{"formula": "monoclinic In5P2AsSb2", "sg": "Cm, no. 8", "case": "neutral missing In atom (next to 1 As and 3 Sb), pure-element reservoirs, 30-atom supercell", "xc": "PET-OMat-S (machine-learned potential)", "formation energy [eV]": 1.65}
{"formula": "Cs2HgGeCl6", "sg": "Amm2", "case": "neutral Cl vacancy (next to 1 Ge and 1 Hg), 30-atom cell, from the pure elements", "xc": "r2SCAN", "remark": "doubtful: it includes the strain energy of another functional's geometry", "formation energy [eV]": 1.92}